Simulation summary

When monoclinic SnSi5N8 (Pm) is calculated with GW (G0W0@r²SCAN), the onset of strong absorption (10 per μm) is 6.163 eV, the reflectance at 589 nm is 10.68 %, the refractive index at 589 nm is 1.971, the extinction coefficient at 589 nm is 0.000, the refractive index at 193 nm is 2.365 and the extinction coefficient at 193 nm is 0.205.

We ran DFT (r2SCAN) on ε-molybdenum(VI) oxide (shear strain of +1.5% between the [100] and [010] directions) and found that its onset of strong absorption (10 per μm) is 3.384 eV, its reflectance at 589 nm is 20.51 %, its refractive index at 589 nm is 2.656, its extinction coefficient at 589 nm is 0.000, its refractive index at 193 nm is 1.597 and its extinction coefficient at 193 nm is 1.304. As measured, unstrained MoO3 (Pnma) has a refractive index of 2.3.

We ran hybrid DFT (HSE06) on SnTiBr6 (Fm-3m) and found that its onset of strong absorption (10 per μm) is 2.725 eV, its reflectance at 589 nm is 21.65 %, its refractive index at 589 nm is 2.740, its extinction coefficient at 589 nm is 0.002, its refractive index at 193 nm is 1.056 and its extinction coefficient at 193 nm is 0.748.

When monoclinic GaYAg2GeO6 (C2) (with the lattice vectors of Ag2InGaGeO6) is calculated with DFT (PBEsol), the onset of strong absorption (10 per μm) is 3.753 eV, the reflectance at 589 nm is 15.15 %, the refractive index at 589 nm is 2.274, the extinction coefficient at 589 nm is 0.009, the refractive index at 193 nm is 1.850 and the extinction coefficient at 193 nm is 1.028.

When cyclohexasulfur (sulfur) (-1.5% (11-20) biaxial strain) is calculated with HSE06+D3, the onset of strong absorption (10 per μm) is 4.318 eV, the reflectance at 589 nm is 14.23 %, the refractive index at 589 nm is 2.212, the extinction coefficient at 589 nm is 0.000, the refractive index at 193 nm is 2.043 and the extinction coefficient at 193 nm is 0.919. When unstrained S (α, orthorhombic, Fddd) is measured, the refractive index is 2.0377 (at 589 nm, orthorhombic).

When Zn3InAlSe6 (R3) is calculated with DFT (r2SCAN), the onset of strong absorption (10 per μm) is 3.261 eV, the reflectance at 589 nm is 22.62 %, the refractive index at 589 nm is 2.806, the extinction coefficient at 589 nm is 0.137, the refractive index at 193 nm is 2.345 and the extinction coefficient at 193 nm is 2.029.

When B3 magnesium telluride is calculated with mBJ, the onset of strong absorption (10 per μm) is 4.277 eV, the reflectance at 589 nm is 15.88 %, the refractive index at 589 nm is 2.325, the extinction coefficient at 589 nm is 0.000, the refractive index at 193 nm is 2.313 and the extinction coefficient at 193 nm is 2.092.

We ran DFT (PBEsol) on orthorhombic Zn2Be2STe3 (Pmm2) (at a pressure of 2 GPa) and found that its onset of strong absorption (10 per μm) is 2.898 eV, its reflectance at 589 nm is 28.03 %, its refractive index at 589 nm is 3.249, its extinction coefficient at 589 nm is 0.068, its refractive index at 193 nm is 1.683 and its extinction coefficient at 193 nm is 2.720.

We ran PBE0-1/3 on rhombohedral MnAg2TeO6 (R3) and found that its onset of strong absorption (10 per μm) is 4.514 eV, its reflectance at 589 nm is 13.33 %, its refractive index at 589 nm is 2.150, its extinction coefficient at 589 nm is 0.000, its refractive index at 193 nm is 2.203 and its extinction coefficient at 193 nm is 0.805.

When orthorhombic Hf2PbSrO6 (Pmma) (Pmma atomic arrangement with 33% mixed pairs) is calculated with DFT (r2SCAN), the onset of strong absorption (10 per μm) is 4.635 eV, the reflectance at 589 nm is 15.04 %, the refractive index at 589 nm is 2.267, the extinction coefficient at 589 nm is 0.000, the refractive index at 193 nm is 2.462 and the extinction coefficient at 193 nm is 1.447.

When rhombohedral SnGeBi4Se8 (R3m) is calculated with DFT (r2SCAN), the onset of strong absorption (10 per μm) is 1.288 eV, the reflectance at 589 nm is 41.17 %, the refractive index at 589 nm is 4.136, the extinction coefficient at 589 nm is 1.321, the refractive index at 193 nm is 0.889 and the extinction coefficient at 193 nm is 1.915.

We ran DD-r²SCANH on rhombohedral AlSCl (R3m) and found that its onset of strong absorption (10 per μm) is 7.482 eV, its reflectance at 589 nm is 9.050 %, its refractive index at 589 nm is 1.861, its extinction coefficient at 589 nm is 0.000, its refractive index at 193 nm is 2.266 and its extinction coefficient at 193 nm is 0.002.

We ran DFT (PBEsol) on monoclinic ZrHf2Pb2O8 (C2/m) (at a pressure of 15 GPa) and found that its onset of strong absorption (10 per μm) is 3.692 eV, its reflectance at 589 nm is 17.97 %, its refractive index at 589 nm is 2.472, its extinction coefficient at 589 nm is 0.000, its refractive index at 193 nm is 2.541 and its extinction coefficient at 193 nm is 1.446.

We ran MVS on monoclinic HgAu2SiS3Se (Cm) and found that its onset of strong absorption (10 per μm) is 2.764 eV, its reflectance at 589 nm is 23.88 %, its refractive index at 589 nm is 2.908, its extinction coefficient at 589 nm is 0.095, its refractive index at 193 nm is 2.022 and its extinction coefficient at 193 nm is 1.576.

We ran SCAN0 on trigonal In6TeSe2S3 (P3m1) and found that its onset of strong absorption (10 per μm) is 3.727 eV, its reflectance at 589 nm is 21.98 %, its refractive index at 589 nm is 2.761, its extinction coefficient at 589 nm is 0.100, its refractive index at 193 nm is 2.398 and its extinction coefficient at 193 nm is 2.121.

When LaScAl2O6 (P-3m1) (+1.5% uniaxial strain along [11-20], other dimensions held) is calculated with DFT (PBEsol), the onset of strong absorption (10 per μm) is 4.198 eV, the reflectance at 589 nm is 13.35 %, the refractive index at 589 nm is 2.151, the extinction coefficient at 589 nm is 0.000, the refractive index at 193 nm is 2.327 and the extinction coefficient at 193 nm is 1.085.

When tetragonal WCaS4 (I41/a) is calculated with DFT (PBEsol), the onset of strong absorption (10 per μm) is 1.707 eV, the reflectance at 589 nm is 37.29 %, the refractive index at 589 nm is 3.651, the extinction coefficient at 589 nm is 1.287, the refractive index at 193 nm is 1.353 and the extinction coefficient at 193 nm is 1.552.

We ran evGW0@r²SCAN on tetragonal Ga5H9 (I4mm) (at a pressure of 1 GPa) and found that its onset of strong absorption (10 per μm) is 4.871 eV, its reflectance at 589 nm is 12.05 %, its refractive index at 589 nm is 2.063, its extinction coefficient at 589 nm is 0.000, its refractive index at 193 nm is 2.854 and its extinction coefficient at 193 nm is 1.693.

When orthorhombic B6NP5 (Pmm2) (-3% (001) biaxial strain) is calculated with hybrid DFT (HSE06), the onset of strong absorption (10 per μm) is 4.438 eV, the reflectance at 589 nm is 23.28 %, the refractive index at 589 nm is 2.865, the extinction coefficient at 589 nm is 0.002, the refractive index at 193 nm is 4.160 and the extinction coefficient at 193 nm is 1.213.

We ran DFT (PBEsol) on rhombohedral NiCaF6 (R-3) (biaxially strained by +3.6% in the (11-20) plane, cell otherwise fixed) and found that its onset of strong absorption (10 per μm) is 2.574 eV, its reflectance at 589 nm is 11.14 %, its refractive index at 589 nm is 1.999, its extinction coefficient at 589 nm is 0.069, its refractive index at 193 nm is 0.755 and its extinction coefficient at 193 nm is 0.012.

When tetragonal Cu2ScLuO2Se2 (P4mm) (-3% strain applied along the [110] axis) is calculated with RS-DDH, the onset of strong absorption (10 per μm) is 2.740 eV, the reflectance at 589 nm is 26.22 %, the refractive index at 589 nm is 3.099, the extinction coefficient at 589 nm is 0.007, the refractive index at 193 nm is 2.918 and the extinction coefficient at 193 nm is 1.756.

When tetragonal TlLi2AsS4 (I-42m) (+0.5% (100) biaxial strain) is calculated with DFT (PBEsol), the onset of strong absorption (10 per μm) is 2.614 eV, the reflectance at 589 nm is 25.59 %, the refractive index at 589 nm is 3.023, the extinction coefficient at 589 nm is 0.255, the refractive index at 193 nm is 1.681 and the extinction coefficient at 193 nm is 2.035.

We ran DFT (r2SCAN) on cubic hafnia (HfO2) (Pa-3) (with the lattice vectors of PtO2) and found that its onset of strong absorption (10 per μm) is 5.793 eV, its reflectance at 589 nm is 14.36 %, its refractive index at 589 nm is 2.220, its extinction coefficient at 589 nm is 0.000, its refractive index at 193 nm is 3.420 and its extinction coefficient at 193 nm is 1.047. As measured, unstrained HfO2 (phase not stated) has a refractive index of 1.95 (infrared).

We ran RS-DDH on tetragonal In2Ca3O6 (I4/mmm) and found that its onset of strong absorption (10 per μm) is 4.630 eV, its reflectance at 589 nm is 9.009 %, its refractive index at 589 nm is 1.858, its extinction coefficient at 589 nm is 0.000, its refractive index at 193 nm is 2.166 and its extinction coefficient at 193 nm is 0.271.